Computed values

formula; symmetry; system; theory; remark; result
NbScBa2O6; #25; (010) in-plane biaxial strain of +2.4%, no out-of-plane cell relaxation; GGA-PBEsol; -; "mean distance to the closest neighbouring atom 2.155 Å; longest O bond length in the first coordination shell 2.196 Å"
TlSr2AsI2; #187; -; PET-MAD-S 1.6 (machine-learned potential); -; atomic volume 37.9 A^3/atom
La2MgO4; #139; -0.8% (001) biaxial strain; r²SCAN; -; atomic volume 13.4 A^3/atom
ZnCd2MgTe4; #8; -; GGA-PBE; -; atomic volume 34.1 A^3/atom
PbZnSe2; P3m1; -; PET-OMAD-S (machine-learned potential); -; formation energy per atom -0.43 eV atom⁻¹
HfTe2; #164; -; r2SCAN+rVV10; without LO-TO splitting; ω_max(Γ) 181 cm^-1
VZnCsO4; #33; -; PBE+U; -; net magnetic moment μ 0.00 Bohr magnetons per atom
BAlNSb; #25; -; GGA-PBEsol; -; "crystal density 4.973 g/cm³; mean distance to the closest neighbouring atom 1.886 Å; a 2.762 Å; b-axis lattice constant 3.754 Å; unit-cell edge length c 5.590 Å; mean distance d_avg of the 2 nearest atoms from the B site 1.565 Å"
Al3As2Sb; I-4m2; +2% biaxial strain in the (001) plane, other dimensions held; r²SCAN; -; calculated min. direct gap 1.509 eV
zinc-blende BP; #216; (001) in-plane biaxial strain of +2.25%, no out-of-plane cell relaxation; GFN1-xTB (tight binding); -; "strain energy 14.28 meV per atom; mean biaxial stress (tension positive) 8.090 GPa"
GeV4O7; #173; -; PBE+U; -; largest single-site spin moment (m_max) 2.480 μ_B
PbCaO3; #140; -; r²SCAN; -; atomic volume 14.1 A^3/atom
GaSc4YN6; #8; -; r²SCAN; -; electron band mass 0.30 m_e
ReMoS4; -; two-dimensional structure, uniaxial strain of +1% in the sheet plane, transverse to the shortest primitive vector, no Poisson relaxation; GGA-PBE; -; electron work function 4.48 eV
MoSeS; #12; (100) in-plane biaxial strain of +2%, no out-of-plane cell relaxation; GFN1-xTB (tight binding); doubtful: it relaxed to a cell whose proportions differ from the given one's by over 8%; "harmonic average of the effective mass of holes over crystal directions 1.298 m_e; strain energy 7.950 meV per atom; mean biaxial stress (tension positive) 3.215 GPa"
Cd3SSe2; R3; +3% biaxial strain in the (0001) plane, other dimensions held; HSE06@PBE; -; calculated electronic band gap 1.39 eV